DFT results

1. (0001)-oriented TaW2Mo2 surface (No. 166), 13.7 Å film: PBEsol surface energy σ 3.40 J m-2
2. (100)-oriented SrPt2ZnGe surface (No. 119), 8.7 Å film: PET-OMAD-S (machine-learned potential) surface energy σ 0.99 J m-2
3. (11-20)-oriented InGa3PAs3 surface (No. 160), 8.1 Å film: HSE06 surface energy σ 0.59 J m-2
4. potassium trifluorostannate(II) (KSnF3) (No. 148), (10-11) face, 5.3 Å film: HSE06 surface energy σ 0.23 J m-2
5. InGa2Al2P5 (Cm), (010) surface, 7.8 Å film: r2SCAN surface energy σ 0.89 J m-2
6. Ga2AlAsSe3 (Cm), (010) surface, 5.8 Å film: r2SCAN (remark: doubtful: the cell's symmetry or starting geometry may have kept it from a lower structure) surface energy σ 0.56 J m-2
7. (010)-oriented CaAgGe2 surface (No. 11), 6.4 Å film: HSE06 (remark: doubtful: it includes the strain energy of another functional's geometry) surface energy σ 0.69 J m-2
8. (11-20)-oriented K2PbSnAs2 surface (No. 156), 8.4 Å film: TM (remark: doubtful: it includes the strain energy of another functional's geometry) surface energy σ 0.47 J m-2
9. (100)-oriented BaTiRhP2 surface (No. 119), 7.9 Å film: PBEsol surface energy σ 1.43 J m-2
10. Sc2PAs (P63/mmc), (11-20) surface, 3.8 Å film: MACE-MPA-0 (machine-learned potential) (remark: doubtful) surface energy σ 0.90 J m-2
11. (001)-oriented Ag3Al surface (No. 15), 9.4 Å film: EAM (force field) surface energy σ 0.94 J m-2
12. (10-10)-oriented La2Cu6P3 surface (No. 189), 12.4 Å film: LDA (remark: doubtful: it includes the strain energy of another functional's geometry) surface energy σ 1.06 J m-2